First-principles data

1. Ga3Pd2RhSc3 [P-62m], (10-10) slab, 19.0 Å thick film: PBEsol work function 3.95 eV
2. Al4Ge2La2Ni [I4/mmm], (100) slab, 6.3 Å thick film: PBEsol work function 3.69 eV
3. CaGa3Ir [I4mm], (100) slab, 8.4 Å thick film: LDA work function 3.76 eV
4. GaIr2SiY [P4/nmm], (100) slab, 6.1 Å thick film: HSE06 work function 4.28 eV
5. IrRu5 [P-62m], (10-10) slab, 16.2 Å thick film: SCAN+rVV10 work function 4.50 eV
6. V3Ru4Ni [I4/mmm], (100) surface, 10.5 Å film: r²SCAN+rVV10 work function 4.92 eV
7. Co2Pt [C2/m], (100) slab, 15.4 Å thick film: HSEsol work function 4.59 eV
8. Hf2NiSi2 [P4/mbm], (100) slab, 9.2 Å thick film: HSE06 work function 3.59 eV
9. EuIrSn2 [Cmcm], (001) surface, 15.0 Å film: HSE06 work function 4.01 eV
10. BiFr3 [Fm-3m], (110) slab, 9.9 Å thick film: r2SCAN work function 2.26 eV
11. Pd6SnTe2 [P-62m], (10-10) slab, 19.3 Å thick film: PBEsol work function 4.63 eV
12. PdRh5Y6 [Cmmm], (010) slab, 14.4 Å thick film: HISS work function 3.43 eV
13. SSb2Y3 [P-3m1], (11-20) slab, 12.5 Å thick film: LDA work function 3.83 eV
14. CO2Zr6, (10-10) surface slab, thickness ≈ 15 Å, indices referred to the ordered cell, Se substituted for the outermost O: LDA work function 3.96 eV
15. HfNTa2 [P4/nmm], (100) slab, 9.8 Å thick film: HSE06 work function 3.58 eV
16. InPdTi, (10-10) surface slab, roughly 8 Å in thickness, outermost In sites occupied by Zn: TM work function 4.83 eV